Calculated properties

DFT-HSE06 gives RbSiF₅ in P3̄m1 a calculated lowest direct bandgap of 8.00 eV.
DFT-r2SCAN gives Mo₂₀FeSi₄₂ in Immm a max. atomic moment of 1.94 μB.